{"compound": "thermal ALD of Mo on Mo(321) from Mo((CH3)3CN)2(N(CH3)2)2, then O3", "system": "doses: 10 Pa for 2 s then 100 Pa for 10 s, with 5 s purges", "method": "a mean-field microkinetic model on RPBE//rev-vdW-DF2 (worse than guessing on published processes)", "remark": "this model missed its lab check; every site acts as a step edge in the model; the model has no sink for the precursor's carbon, so any that stays limits growth; saturation is unsure, as dense layers rebuild the surface; no growth of Mo, with solid Mo4O11 favoured; that may be false, as this functional puts deposition too far uphill", "net number of Mo atoms deposited per unit area per cycle at 100 °C [atoms/nm²]": 0.00, "net number of Mo atoms deposited per unit area per cycle at 200 °C [atoms/nm²]": 0.00, "net number of Mo atoms deposited per unit area per cycle at 300 °C [atoms/nm²]": 0.00, "net number of Mo atoms deposited per unit area per cycle at 400 °C [atoms/nm²]": 0.00}